crystal, space group, theory, result
MnTiN2, Pnma, DFT (r2SCAN), PDOS(E_F) of manganese 3d orbitals per eV per atom of Mn 0.36; PDOS(E_F) of titanium 3d orbitals per eV per atom of Ti 0.45; PDOS(E_F) of nitrogen 2p orbitals per eV per atom of N 0.086
BaPt2In2, I4/mmm, DFT (r2SCAN), PDOS(E_F) of barium 5d orbitals per eV per atom of Ba 0.46; PDOS(E_F) of platinum 5d orbitals per eV per atom of Pt 0.32; PDOS(E_F) of indium 5s orbitals per eV per atom of In 0.094; PDOS(E_F) of indium 5p orbitals per eV per atom of In 0.58